DFT results

Task: estimate the r2SCAN+rVV10 result for Fe in place of Ti paired with a vacancy of O at the head-to-tail 90° domain wall on (101) in tetragonal PbTiO3 (charge +1, defect at (0.5, 0.5, 0.5) and (1, 0.5, 0.5) of the non-polar parent's cell, one defect per 89 Å² of wall) (remark: not checked against measurements; the periodic cell distorts the wall's potential step; uncorrected for its images' field, which can attract the wall; a lower bound).
Answer: overall migration barrier of the domain wall past the defect in the easier direction 0.066 eV and overall energy barrier for the domain wall to pass the defect, harder direction 0.570 eV

Q: What does r2SCAN + Boltzmann transport with a constant mean free path give for the Ir-Bi compound IrBi₂ in P2₁/c (r2SCAN-optimized geometry with lattice parameters b < a < c) (remark: this method missed its lab check; without dispersion, so weakly bound layers or chains may lie too far apart; the bands' parts of the mean Hall coefficient nearly cancel, so unequal scattering could change even its sign; so anisotropic that a polycrystal's value can lie far from the mean)?
A: The 1/(e·abs(mean RH)) at 295 K is 0.318 ×10²² cm⁻³ and the Hall mobility per nm of mean free path at 295 K is 1.34 cm²/(V s).

Q: What does optB88-vdW//r2SCAN+rVV10 give for the reaction pyrrole → NC4H4* + H* (by N-H scission, opening one of the surface's Si-O bonds) on a-SiO₂ slab with 4.1 surface OH per nm² (1.45 nm² supercell) (remark: r2SCAN+rVV10 missed its lab check on barriers; one patch of a glass that a learned potential made; the adsorbed and transition states count from slightly different forms of the surface; the slab has a lower form)?
A: The activation barrier from the adsorbed state is 2.24 eV.

Task: estimate the ωB97X-D3(BJ) result for the complex formed between MoOCl₃ and SiH₃ prior to the gas-phase abstraction yielding MoOCl₂ and SiH₃Cl (triplet electronic state).
Answer: d(Mo–Cl) for the bond broken by the reaction 2.27 angstrom, Mayer bond order for the molybdenum–chlorine bond that undergoes cleavage in the reaction 1.03, Si–Cl separation for the bond created by the reaction 3.23 angstrom and Mayer bond order for the silicon–chlorine bond established in the course of the reaction 0.04